Simulation summary

WNi9Si2 [P4/mmm] | r²SCAN | hyperbolic window width: 0.00 eV | interband ε2 averaged over 800–2500 nm: 48